DFT results

Mg2Ca2Sr2SbAsP2 (space group No. 8); DFT-LDA; electron effective mass m*: 0.30 m₀
ZnCaO2 (space group No. 152); DFT (PBEsol); electron effective mass m*: 0.38 m₀
PbBa2S3 (space group No. 164); r2SCAN meta-GGA; electron effective mass m*: 0.40 m₀
VNa2KSe4 (space group No. 121); WC; electron effective mass m*: 0.92 m₀
bismuth antimonate (space group No. 36); r2SCAN meta-GGA; electron effective mass m*: 1.61 m₀
AgScF4 (space group No. 123); r2SCAN meta-GGA; electron effective mass m*: 0.64 m₀
Bi2Al2Ga3Sb3 (space group No. 5); HSE06 hybrid DFT; electron effective mass m*: 0.02 m₀
RbCsS (space group No. 131); GAM; electron effective mass m*: 0.34 m₀
PbThCs2SeS3 (space group No. 6); DFT (PBEsol); electron effective mass m*: 0.64 m₀
AlCsSi (space group No. 187); TASK; electron effective mass m*: 0.27 m₀
ZnCd5MgTe7 (space group No. 160); r2SCAN meta-GGA; electron effective mass m*: 0.12 m₀
AgCuScNaCl6 (space group No. 146); AM05 (remark: doubtful); electron effective mass m*: 2.97 m₀
Pb4CdTe5 (space group No. 139); optB88-vdW (remark: doubtful: the gap is so narrow that the bands may be inverted); electron effective mass m*: 0.15 m₀
Cs2NaLiS2 (space group P-4m2); rMGGAC (remark: doubtful); electron effective mass m*: 0.71 m₀
Ca2PbSe3 (space group P-3m1); DFT (PBEsol); electron effective mass m*: 0.22 m₀
calcium thioaluminate (space group No. 111); DFT (PBEsol); electron effective mass m*: 0.32 m₀